First-principles data

Within DFT-r2SCAN, Ta3Te4 in P63/m is found to have a resistivity ρ at 300 K of 253 μΩ-cm.
Within DFT-PBEsol, Nb3SiC in Cmcm, no. 63 is found to have a resistivity ρ at 300 K of 35 μΩ-cm.
Os2Ta2Sr in I4/mmm, no. 139 was studied in DFT-r2SCAN, where its resistivity ρ at 300 K equals 35 μΩ-cm.
Sc5AsTe5 in C2/m was studied in DFT-r2SCAN, where its resistivity ρ at 300 K equals 41 μΩ-cm.
Within DFT-PBEsol, Zr3Ge2 in P4/mbm is found to have a resistivity ρ at 300 K of 34 μΩ-cm.
Within DFT-r2SCAN, Sc5AsSe5 in C2/m is found to have a resistivity ρ at 300 K of 28 μΩ-cm.
Within DFT-r2SCAN, CuPdSr2 in P2_1/m, no. 11 is found to have a resistivity ρ at 300 K of 13 μΩ-cm.
TaTiN in P4/nmm, no. 129 was studied in DFT-r2SCAN, where its resistivity ρ at 300 K equals 33 μΩ-cm.
InAu8Ag2 in C2/m, no. 12 was studied in DFT-r2SCAN, where its resistivity ρ at 300 K equals 8 μΩ-cm.
Ta3SiC in Cmcm, no. 63 was studied in DFT-PBEsol, where its resistivity ρ at 300 K equals 35 μΩ-cm.
Within DFT-PBEsol, Ti2Ag in I4/mmm is found to have a resistivity ρ at 300 K of 25 μΩ-cm.
Within DFT-r2SCAN, Zr8C4O3 in R-3m, no. 166 is found to have a resistivity ρ at 300 K of 42 μΩ-cm.
Within DFT-PBEsol, Ga4Cu2Li in P4/mmm, no. 123 is found to have a resistivity ρ at 300 K of 8 μΩ-cm.
InPd2Ca2 in C2/c, no. 15 was studied in DFT-PBEsol, where its resistivity ρ at 300 K equals 20 μΩ-cm.
Within DFT-PBEsol, Nb2VB6 in P6/mmm is found to have a resistivity ρ at 300 K of 10 μΩ-cm.
Zr4N5 in I4/m was studied in DFT-PBEsol, where its resistivity ρ at 300 K equals 57 μΩ-cm.